1. orthorhombic Cr2MnAl (Immm, orthorhombic): r2SCAN meta-GGA chromium electric field gradient (Vzz) -0.91 ×10²¹ V/m², EFG asymmetry (Cr) 0.33, magnitude of e²qQ/h at the Cr site 3.29 MHz, highest nuclear quadrupole resonance frequency of chromium 1.67 MHz, manganese electric field gradient (Vzz) -2.15 ×10²¹ V/m², EFG asymmetry (Mn) 0.50
2. C12H16Br2CuN4O2 (P-1): r²SCAN+rVV10 shifted to the HSE06 gap computed E_onset − Eg 0.08 eV, direct absorption onset at α = 10 μm⁻¹ 4.22 eV, direct-transition absorption coefficient α(589 nm) 0.00 per μm, ideal solar conversion efficiency of a 0.5 micron thick PV cell without phonon-assisted absorption 5.7 %
3. triclinic C10H10F2S2 (P-1, triclinic): r²SCAN+rVV10 shifted to the HSE06 gap direct absorption onset at α = 1 μm⁻¹ 4.42 eV, computed E_onset − Eg 0.22 eV, direct absorption onset at α = 10 μm⁻¹ 5.13 eV, direct-transition absorption coefficient α(589 nm) 0.00 per μm, ideal solar conversion efficiency of a 0.5 micron thick PV cell without phonon-assisted absorption 0.0 %
4. SrRhZn2 (Cmcm): r2SCAN meta-GGA elastic tensor component C44 16.3 GPa, elastic tensor component C55 35.4 GPa, elastic tensor component C66 17.1 GPa
5. cubic HfCoRhAl (F-43m, cubic): r2SCAN meta-GGA (remark: metallic, and in good metals electrons carry most of the heat) bulk/shear modulus ratio 2.03, P-wave velocity VP 5.39 km/s, vt 2.94 km/s, average sound velocity 3.28 km/s, characteristic Debye temperature Θ 399 K, theoretical minimum κL 1.0 W/m·K
6. La2O2Se (P-3m1): r2SCAN meta-GGA Bader volume averaged over La sites 19.9 Å^3, Bader volume averaged over O sites 15.6 Å^3, Bader volume averaged over Se sites 33.0 Å^3
7. Hg3VS2F6 (C2/m): r²SCAN+U+rVV10 V–F nearest-neighbor distance 1.80 Å, Hg–S nearest-neighbor distance 2.37 Å
8. monoclinic FrRaNbS4 (P21/m, monoclinic): r²SCAN+rVV10 magnitude of e²qQ/h at the Nb site 31.9 MHz, highest nuclear quadrupole resonance frequency of niobium 5.13 MHz